Simulation summary

OH-terminated amorphous SiO₂ (4.1 OH nm⁻²), HfI4 adsorbed on a full inhibitor layer of acetic acid (bound by AcOH + OH* → C2H3O2* + H2O; 3.4 per nm²), cell footprint 1.45 nm²
functional: r2SCAN+rVV10
remark: not checked against measurements; one patch of a glass that a learned potential made; the slab has a lower form
adsorption energy for molecular (undissociated) adsorption, negative if favorable: -1.51 eV

amorphous In-Ga-Zn oxide (In:Ga:Zn = 2:1:2), H atom (of a hydroxyl; nearest O at 0.983 and 1.97 Å; its O has Ga at 2.00 Å (which has 5 O), In at 2.22 Å (6 O), In at 2.26 Å (5 O)) at interstitial H (charge -1; as a hydroxyl; nearest metals Ga at 2.3 Å, In at 2.4 Å, Zn at 2.7 Å, In at 2.7 Å and Zn at 2.8 Å)
functional: LAK on r2SCAN geometries
remark: such values missed their lab check, which had only other elements; a learned potential made the glass; it may ionize in a larger cell; metals trap two of the electrons, and in HSE06 such forms are almost never as stable as charge +1
nuclear quadrupole coupling constant C_Q of ²H: 0.242 MHz
quadrupolar asymmetry parameter η_Q: 0.01

fluorite AuAl2(110) with one adsorbed C atom per cell, 153 Å² surface cell
functional: r²SCAN
remark: the bare face reconstructs in this cell
mean Al-C bond length between added atoms and substrate: 2.08 Å

dissociation of adsorbed SiH₃OC(CH₃)(CHC(CH₃)(O)) into adsorbed SiH₂OC(CH₃)(CHC(CH₃)(O)) and an adsorbed H atom on the (0001) surface of Ru
functional: RPBE//rev-vdW-DF2
remark: it probably has a faster way to split; no saddle, as the path falls straight to the products; a reactant or product has no intact minimum
E_max(proposed path) − E(gas-phase reactant): -1.85 eV

ReF₆ on the bare copper (111) surface, molecular adsorption, coverage 1.14 nm⁻²
functional: rev-vdW-DF2
remark: the same calculation in r2SCAN+rVV10 missed its lab check
binding energy to the surface (negative if bound): -1.21 eV

the gas-phase dissociative electron attachment e⁻ + CrOF2 → CrF2⁻ + O
functional: PBE0-D3(BJ)//ωB97X-D3(BJ)
remark: not checked against measurements
minimum energy thermochemically required for the reaction at 0 K: 2.97 eV

nitrogen substituting for oxygen near the interface of amorphous Al₂O₃ on amorphous InGaZnO₄, a-InGaZnO₄ side of interface 1, d = 0.2 Å
functional: HISS
remark: one site in one model; shallow levels aren't counted; includes a wider rearrangement of the stack
q(E_F = E_VBM), a-InGaZnO₄: 4 e
equilibrium defect charge in the n-type limit, E_F = E_C of amorphous InGaZnO₄: -1 e

a-InGaZnO (In:Ga:Zn = 2:1:1), O atom (neighbours In at 2.17 Å (which has 6 O), In at 2.18 Å (5 O), In at 2.19 Å (5 O), In at 2.24 Å (6 O)), pristine, quenched model 3, 1 eV broadening, energies calibrated against the measured ZnO peak
functional: LAK with a full core hole on r2SCAN geometries
remark: such values missed their lab check; a learned potential made the glass
O K-edge XANES onset energy at σ = 0.25 Mb: 531.62 eV
centre of gravity of the oxygen K-edge X-ray absorption spectrum over 528–548 eV: 538.28 eV
energy position of peak 1 of 5 in the O K-edge X-ray absorption near-edge structure: 533.3 eV
energy of the 2nd of 5 peaks in the O K-edge XANES: 535.1 eV
hν at O K-edge XAS peak 3 of 5: 538.1 eV
O K-edge XANES peak energy (peak 4 of 5): 543.3 eV

low-density amorphous InGaZnO₄ (5.24 g/cm³), O atom (bonded to 2 In and 1 Zn at 1.90 to 2.08 Å), quenched sample no. 8, free of defects
functional: r2SCAN with semicore states
remark: such values missed their lab check; a learned potential made the glass
¹⁷O quadrupole coupling C_Q (eQV_zz/h): 4.77 MHz

Σ5 (310)[001] symmetric tilt grain boundary in rutile SnO2
functional: r²SCAN
remark: not checked against measurements
work of separation relative to the crystal's relaxed free surfaces: 3.10 J/m^2
Griffith work of fracture of the perfect crystal on the boundary planes: 4.27 J/m^2

a-Si₃N₄ with mixed NH₂/NH termination (restructured, 0.9 NH₂ groups/nm² exchanged for F), simulation cell with a 1.16 nm² cross-section parallel to the surface
functional: RPBE//r2SCAN+rVV10
remark: one patch of a glass that a learned potential made
shift of the vacuum level from the unmodified surface, relative to the potential deep in the slab: 0.07 eV

dimerized Si(100) (2×1) with a monolayer of Cl, one on each dimer atom, I atom (bonded to Si of the surface) of reacted SiH2I2 (split into ClH2ISi (with Cl from the slab, with no bond to the surface) and I (on Si)), coverage = 0.85/nm2
functional: PBEsol ΔSCF on r2SCAN+rVV10 geometries
remark: not checked against measurements; other products may be lower
I 3d5/2 binding energy shift relative to I bonded to Si in gas-phase SiH₂I₂: -1.70 eV

a-InGaZnO (In:Ga:Zn = 1:3:2), O atom (neighbours Ga at 1.88 Å (which has 5 O), Zn at 2.01 Å (4 O), Zn at 2.02 Å (4 O), Ga at 2.07 Å (4 O); 2.43 Å from the defect) at interstitial H (charge -1; as H on metal; nearest metals Ga at 1.5 Å, Zn at 2.6 Å, Ga at 3.0 Å, Ga at 3.0 Å and Ga at 3.1 Å)
functional: r²SCAN
remark: such values missed their lab check; a learned potential made the glass; usually not the lowest form at this charge
¹⁷O quadrupole coupling C_Q (eQV_zz/h): -2.36 MHz
quadrupolar asymmetry parameter η_Q: 0.50

hydroxylated anatase TiO2(001), with 4.7 terminal OH per nm², In atom (in C2H6In; bonded to 2 C, and to 2 O of the surface) of the adsorbed product of the step O-H* + InMe3 → O-InMe2* + CH4, coverage 0.78 per nm²
functional: HSE06 ΔSCF on r2SCAN+rVV10 geometries
remark: not checked against measurements; the real surface's full reconstruction is left out; the product may have lower forms
In 3d5/2 chemical shift with respect to In bonded to 3 C in trimethylindium (TMI) vapor: -0.46 eV

electron-impact ion-pair formation from gas-phase InH₃(OH₂) producing InH₃⁻ and H₂O⁺
functional: CCSD(T)//ωB97X-D3(BJ)
remark: not checked against measurements
minimum energy thermochemically required for the reaction at 0 K: 12.41 eV

the gas-phase dissociative electron attachment e⁻ + IrCp(CO)(OH2) → IrCp(OH2)⁻ (as loosely held pieces) + CO
functional: PBE0-D3(BJ)//ωB97X-D3(BJ)
remark: not checked against measurements
minimum energy thermochemically required for the reaction at 0 K: 2.32 eV